{"formula": "B6N5Sb", "sg": "R32, #155", "xc": "HSE06@PBE", "theoretical bandgap energy [eV]": 1.4}
{"formula": "In3Mg5", "sg": "P3m1, #156", "xc": "DFT (PBEsol)", "formation energy per atom [eV/atom]": 0.0}
{"formula": "Ti2W2CoCu3", "sg": "I4mm", "xc": "EAM (force field)", "remark": "doubtful: it relaxed to a cell whose proportions differ from the given one's by over 8%", "Voigt–Reuss–Hill shear modulus [GPa]": 63.39, "VRH-averaged elastic modulus E [GPa]": 168.1, "C11 [GPa]": 281.9, "C12 [GPa]": 80.45, "C13 [GPa]": 137.0, "C33 [GPa]": 186.1}
{"formula": "disodium sulfate-V", "case": "+3% biaxial strain in the (001) plane", "xc": "DFT (PBEsol)", "remark": "doubtful", "directionally averaged hole effective mass (harmonic mean) [m₀]": 5.887}
{"formula": "SSeTe2Zn4", "sg": "P-42m, #111", "xc": "PET-OMat-S (machine-learned potential)", "remark": "without LO-TO splitting", "highest Γ-point phonon frequency [cm⁻¹]": 246}
{"formula": "Ba2O6PbZr", "sg": "P4/mmm, #123", "xc": "DFT (PBE)", "C33 [GPa]": 237.1, "C44 [GPa]": 68.41}
{"formula": "Ge2Si3", "sg": "R-3m", "case": "+4.5% biaxial strain in the (11-20) plane", "xc": "LAK", "strain energy per atom [meV per atom]": 51.13, "average in-plane normal stress (+ tensile, − compressive) [GPa]": 7.758}
{"formula": "Pb2ZrTiO6", "sg": "I4/m", "xc": "r2SCAN meta-GGA", "softest optical mode frequency at q = 0 (negative if unstable) [cm⁻¹]": -92.80}
{"formula": "C6Nb2Si3Ta", "sg": "P3m1, #156", "xc": "DFT (PBEsol)", "electronic density of states near the Fermi level (within about 0.4 eV) [states/eV per atom]": 0.279}
{"formula": "S2Se4VZr2", "sg": "C2/m, #12", "xc": "DFT (PBEsol)", "electronic density of states near the Fermi level (within about 0.2 eV) [states/eV per atom]": 0.546, "near-E_F spin polarization [%]": 74.91, "largest on-site spin moment [Bohr magnetons]": 1.124}
{"formula": "Li2NbBiO6", "sg": "R-3", "case": "+1.5% biaxial strain in the (0001) plane", "xc": "SCAN", "electron band mass [m₀]": 0.65}
{"formula": "CdS3Sn", "sg": "R-3, #148", "xc": "PET-OMat-S+D3(BJ) (machine-learned potential)", "mean atomic volume [Å3/atom]": 22}
{"formula": "GaInP2", "sg": "Pmn21, #31", "measured": "Ga0.5In0.5P (alloy, F-43m): band gap = 1.9 eV (298 K, direct, random alloy (disordered Ga/In))", "xc": "HSE06@PBE", "theoretical smallest valence-to-conduction band gap at the same k-point [eV]": 1.775}
{"formula": "CdGeO6SiZn", "sg": "R3, #146", "case": "+3% uniaxial strain along [0001]", "xc": "HSE06@PBE", "theoretical smallest valence-to-conduction band gap at the same k-point [eV]": 4.217}
{"formula": "GeSeSnTe", "sg": "R3m, #160", "case": "+1.5% biaxial strain in the (0001) plane", "xc": "B3LYP", "remark": "doubtful: the step to a band edge, which was taken from another method's bands, may not hold here", "theoretical smallest valence-to-conduction band gap at the same k-point [eV]": 0.893}
{"formula": "WMo3Te8", "sg": "Imm2", "case": "+1.2% uniaxial strain along [010]", "xc": "rev-vdW-DF2", "largest W–ligand distance in the first coordination shell [Å]": 2.737, "mean strain normal to the load axis [%]": -0.082}